DFT results

crystal	symmetry	theory	hole mass (in the ab plane) [m_e]	hole mass (along c) [m_e]
Cs2MgH4	I4/mmm	r2SCAN	1.3	1.1
rhombohedral ThH2I2	#166	r2SCAN+rVV10	0.78	5.3